Simulation summary

## amorphous SiO₂ containing one OH for every six silicon atoms (simulated as Si₃₆O₇₅H₆), reaction Si-OH + H2 → Si-H + H2O of one molecule with one Si-OH bond, at one 1.61 Å bond picked as typical, with the attacked Si bonded to 4 O, and the leaving O to 1 H and 1 Si at an angle of 127° to the bond, with the molecule beside it, before it reacts
r²SCAN+rVV10 results
remark: the glass is a bond-switching model
Si–O distance (attacked atom to leaving atom): 1.61 angstrom
distance from the molecule-derived attacking H to the attacked Si site: 3.98 angstrom
distance between the attacking H of the molecule and the transferred H: 0.75 angstrom
O(leaving)–H(transferred) distance: 3.32 angstrom

## cubic TiC [#225], Mg interstitial (Mgᵢ)
optB86b-vdW on r²SCAN geometries results
remark: not checked against measurements; it pushes an atom of C off its site
dissolution energy of Mg, referenced to bulk Mg: 7.29 eV

## bare Rh(111), C atom (bonded to 2 H, C and S) of intact adsorbed EtSH, coverage 1.01 per nm²
r²SCAN on r²SCAN+rVV10 geometries results
remark: at best metastable, as a reacted form is lower
ground-state QTAIM charge of C: -0.12 e
Bader charge on C in the core-hole state, including the charge of the hole: -1.10 e
screening electrons gained by the adsorbate with the core hole (Bader count, which overstates charge transfer): 0.67

## gaseous triisobutylaluminium (Al(iBu)3), C atom (bonded to H and 3 C; one of 3 alike), one molecule in free space
r²SCAN on r²SCAN+rVV10 geometries results
ground-state QTAIM charge of C: 0.06 e
Bader charge on C in the core-hole state, including the charge of the hole: -1.04 e
spread of initial-state C 1s binding-energy shifts over like sites (maximum minus minimum): 0.13 eV

## oxygen interstitial (O_i) in low-density amorphous InGaZnO₄, density 5.53 g/cc, at a site where it rests at charge 0 as a peroxide ion, with O bonded to Zn at 2.05 Å, Zn at 2.05 Å, Zn at 2.35 Å, and O bonded to Zn at 2.14 Å, In at 2.20 Å, In at 2.26 Å, Fermi level at the conduction band minimum, against ½O2
DFT (r2SCAN) results
remark: a learned potential made the glass; not checked against measurements, and a related check on crystals missed; a single hole may be bound too weakly; one site in one model
formation energy of the defect in the -1 charge state: 0.10 eV

## bare MgO(100), surface O atom (bonded to H and 5 Mg; donating 2 H bonds to O; 0.1 Å above the adsorbate-free surface's top heavy atom) beside reacted acetic acid (split into C2H3O2 (on Mg) and H (on O)), coverage 0.71 per nm²
r²SCAN ΔSCF on r²SCAN+rVV10 geometries results
remark: other products may be lower
oxygen 1s ionisation energy referred to the adsorbate-free surface's vacuum level after calibration against a single measured line: 536.23 eV
ΔEB(O 1s) relative to the substrate line: 2.36 eV
initial-state contribution to the O 1s core-level shift relative to the substrate peak: 1.83 eV
core-hole screening contribution to the O 1s BE shift relative to the substrate signal: 0.53 eV

## bare Mo(110) surface, NH3 adsorbed, 1.12 nm² surface unit cell
r²SCAN+rVV10 results
Δμz of the cell on adsorption, with z along the outward normal and positive meaning positive end outward: 0.44 e Å
ΔWF upon adsorption: -0.73 eV
zero-point energy (ZPE) contribution to the adsorption energy: 0.10 eV
entropy of adsorption in the harmonic approximation at 250 °C and 1 bar: -128 J/(mol K)

## HfI₄ adsorption complex on Si₀.₅Ge₀.₅(100)-(2x1) at an hydrogen coverage of one atom per dimer atom, molecularly adsorbed at 0.82 per nm²
r²SCAN+rVV10 results
remark: one random arrangement of the alloy
Bader charge on the adsorbate (net, positive for electron loss): 0.01 e
adsorbate-induced shift of the vacuum level: 0.36 eV

## gaseous GeMe(NMe2), name: (dimethylamido)(methyl)germanium
r²SCAN-D4//ωB97X-D3(BJ) results
remark: not checked against measurements
IE_v: 8.07 eV
adiabatic ionization potential: 7.70 eV
EA_adiab: 0.21 eV
vertical detachment energy of the anion: 0.54 eV

## Si, complex formed by N on a lattice site and Pt on a lattice site (N_Si–Pt_Si), charge 0, spin 1/2, about C1 symmetry, nucleus: Si with 4 Si at 2.35 to 2.37 Å, 5.96 Å from the atom with the most spin
hybrid DFT (HSE06) results
remark: this charge is never the stable one; the isotropic part lacks core polarization
isotropic HFCC of ²⁹Si: -23.7 MHz
b(²⁹Si) (A∥ = a + 2b): -3.33 MHz

## non-crystalline In–Ga–Zn oxide with [In]:[Ga]:[Zn] = 10:1:1, O atom (bonded to 4 In; 3.11 Å from the defect) at an O vacancy holding one H (charge +1; as H on metal; the missing O was bonded to 4 In; nearest metals In at 2.0 Å, In at 2.3 Å, In at 2.6 Å, In at 2.7 Å and Ga at 3.4 Å)
HSE06 on r²SCAN geometries results
remark: such values missed their lab check; a learned potential made the glass
C_Q(¹⁷O): 3.62 MHz

## hydrogenated amorphous SiCN with 39 atomic percent hydrogen (simulated as Si₃₆N₂₂C₂₈H₅₄), reaction Si-H + CH3OH → Si-OCH3 + H2 of one molecule with one Si-H bond, single site chosen for low TS energy, bond length: 1.5 Å, attacked Si coordination: 2 H + 1 N + 1 C, leaving H coordination: 1 Si
r²SCAN on r²SCAN+rVV10 geometries results
remark: the same calculation in r2SCAN+rVV10 missed its lab check on reaction energies; the glass is a bond-switching model
reaction energy (relative to the gas-phase molecule and pristine glass, by-product in the gas phase, negative if exothermic): -0.88 eV